First-principles data

PBEsol on HSE06 geometries run on wurtzite GaN in P63mc, Li on Ga's site next to interstitial H, charge +1, spin 1, about Cs symmetry, nucleus: Ga with 4 N at 1.91 to 1.99 Å and 1 Li at 2.59 Å, 1.99 Å from the atom with the most spin, mean of 2 alike (remark: the isotropic part lacks core polarization) finished: isotropic ⁶⁹Ga hyperfine coupling a = -31.0 MHz, axial ⁶⁹Ga hyperfine coupling b (A∥ = a + 2b) = 0.50 MHz